Task: estimate the RPBE//rev-vdW-DF2 result for scission of surface-bound Mo(C<sub>2</sub>H<sub>5</sub>)Cl<sub>3</sub> into surface-bound MoCl<sub>3</sub> and C<sub>2</sub>H<sub>5</sub> on Mo(110) (remark: a bond is so stretched that an adsorbate may be little more than its pieces; only an estimate, as no saddle converged).
Answer: E<sub>TS</sub> − E<sub>IS</sub>, with the adsorbed reactant as initial state 0.29 eV

Task: estimate the rev-vdW-DF2 result for *CH<sub>3</sub>CHC(O)CCHCHC → *CH<sub>3</sub>CC(O)CCHCHC + *H over Ir(111) (remark: this method missed its lab check).
Answer: E<sub>TS</sub> − E<sub>IS</sub>, with the adsorbed reactant as initial state 0.51 eV

Q: What does optB88-vdW//rev-vdW-DF2 give for *HCOO → *HCO + *O over Rh(111) (remark: the same calculation in rev-vdW-DF2 missed its lab check)?
A: The E<sub>TS</sub> − E<sub>IS</sub>, with the adsorbed reactant as initial state is 1.21 eV.

Task: estimate the rev-vdW-DF2 result for the reaction Ti(CH3)(Cp)* → Ti(CH3)* + (Cp)* on Si-terminated C54-TiSi2(111) (remark: this method missed its lab check).
Answer: E<sub>TS</sub> − E<sub>IS</sub>, with the adsorbed reactant as initial state 1.47 eV

Task: estimate the optB88-vdW//rev-vdW-DF2 result for the reaction Ru(acac)2(CO)2* → Ru(acac)2(CO)* + CO* on Ru(0001) precovered with 5.0 H per nm² (1.59 nm² cell, acac: acetylacetonate) (remark: the same calculation in rev-vdW-DF2 missed its lab check on clean surfaces' barriers; the search may have missed a lower arrangement of the layer).
Answer: E<sub>TS</sub> − E<sub>IS</sub>, with the adsorbed reactant as initial state 0.06 eV and ΔΔE_TS (covered − clean, each vs. gas phase) 0.16 eV

Q: What does optB88-vdW//rev-vdW-DF2 give for the reaction TaCp(CO)* → Ta(Cp)* + CO* on N-terminated ε-TaN(10-11) (remark: the same calculation in rev-vdW-DF2 missed its lab check; an earlier saddle may be higher)?
A: The E<sub>TS</sub> − E<sub>IS</sub>, with the adsorbed reactant as initial state is 1.36 eV.

Task: estimate the RPBE//rev-vdW-DF2 result for *MoO(H<sub>2</sub>O)N → *MoON + *H<sub>2</sub>O on β-Mo<sub>2</sub>N(001) (Mo/N-terminated).
Answer: E<sub>TS</sub> − E<sub>IS</sub>, with the adsorbed reactant as initial state 0.51 eV